Calculated properties

[rev-vdW-DF2] NHNH on Mo/N-terminated β-Mo2N(001) (remark: this method missed its lab check): adsorption energy E_ads (negative = bound) = -3.62 eV, energy of formation from NH3(g) and H2(g) = -0.37 eV
[PBEsol] (Al, F) co-substituted perovskite BaTiO3 (1 Al on Ti sites and 1 F on O sites per 8 formula units), most stable ordering identified (Cm), optimized at zero stress (remark: not checked against measurements): theoretical E_g = 1.86 eV
[optB88-vdW//rev-vdW-DF2] Al(CH3CH(CH2)CH3)2(iPr-amd) adsorbed on Al/Ni-terminated NiAl(110), iPr-amd: N,N'-diisopropylacetamidinate (remark: the same calculation in rev-vdW-DF2 missed its lab check on binding energies): adsorption free energy in the harmonic approximation at 200 °C and 10 Pa = 0.14 eV, adsorption free energy in the harmonic approximation at 300 °C and 10 Pa = 0.45 eV, adsorption free energy in the harmonic approximation at 400 °C and 10 Pa = 0.75 eV
[r2SCAN+rVV10] methylated amorphous SiO2 (a model of SiOCH), with 2.8 Si-CH3 and 1.4 OH per nm², reaction O-H* + Ru(acac)3 → O-Ru(acac)2* + Hacac (Ru(acac)3 = tris(acetylacetonato)ruthenium) at a full inhibitor layer of bis(dimethylamino)dimethylsilane (bound by SiMe2(NMe2)2 + H* → SiC4H12N* + C2H7N; 0.7 per nm²), 1.45 nm² cell (remark: one patch of a glass that a learned potential made; the slab may have a lower form): shorter forming-or-breaking H-O distance at the TS = 1.11 Å, TS H···O distance, longer reacting contact = 1.35 Å, shortest reacting Ru–O distance at the TS (of 3) = 2.04 Å, largest of 3 reacting Ru–O interatomic distances at the saddle point = 3.27 Å
[ωB97M-V/C-PCM//B3LYP-D4] aqueous Si-O scission with NH2O⁻ as the etching species (Si(OSiH3)2(OH)-OSiH3 cluster for SiO2), 3 added explicit waters, c(etchant) = 1 mol/L, along the associative path (remark: this method missed its lab check): G(INT3, adduct) − G(separated reactants) at 25 °C = -15.3 kJ mol⁻¹, Gibbs free energy of the fourth transition state (Si-O bond cleavage) relative to the separated reactants at 25 °C = 19.7 kJ mol⁻¹, G(product complex) − G(separated reactants) at 25 °C = -13.9 kJ mol⁻¹
[rev-vdW-DF2] atomic N on the Si-terminated MoSi2(112) surface (tetragonal phase) (remark: this method missed its lab check; the surface itself rearranges): energy of formation from NH3(g) and H2(g) = -0.11 eV
[rev-vdW-DF2 on r2SCAN+rVV10 geometries] amorphous silicon oxycarbide with 9% C and no H (modelled as Si42C10O64), reaction Si-O + H2 → Si-H + H-O of one molecule with one Si-O bond, at one 1.63 Å bond picked as typical, with the attacked Si bonded to 4 O, and the leaving O to 2 Si at an angle of 134° to the bond (remark: barely checked against measurements; the glass is a bond-switching model; probably about 0.2 eV too low, to judge by coupled cluster on molecules): ΔE‡ (relative to the separated gas molecule and glass) = 2.56 eV, barrier height from the molecule's lowest-energy configuration adjacent to the bond = 2.44 eV
[HSE06 on r2SCAN geometries] InAs (F-43m), 1/2[1-10](111) slip, shuffle-set slip (remark: not checked against measurements; the cell has little or no gap): unstable SFE with out-of-plane relaxation only = 907 mJ/m²
[RPBE] Rh_n (n = 3) on O-precovered Ru(0001) (¼ ML O in hcp hollows, 2×2 periodicity), adsorption only, no surface reaction (remark: the same calculation in r2SCAN+rVV10 missed its lab check; rests on an intact structure that is metastable against reacting with the surface): energy of the heaped or upright form less the flat-lying form = 1.57 eV
[r2SCAN+rVV10] free-standing ZrO2 slab (parent phase: polar orthorhombic Pca21, orientation: (100), cation layers: 8), c as the polar axis, 2 O removed from each side per 26 Å² cell, 2 F added for every O removed (remark: not checked against measurements; the k-mesh can miss a band edge): electron affinity E_vac − E_C (bulk E_C, avg. of both faces) = 5.00 eV
[r2SCAN] SrGe2 (P-3m1), r2SCAN structure: mean Fermi velocity v_F = 5.69 ×10⁵ m/s
[transition-state theory on rev-vdW-DF2//r2SCAN+rVV10] Ge(100)-(2×1) with two H per dimer, one on each dimer atom, SnCl4 adsorbed, 1.28 nm² surface unit cell, gas-phase pressure of 10 Pa (remark: not checked against measurements): lg θ_eq for molecular adsorption at 250 °C, with no reactions considered = -9.3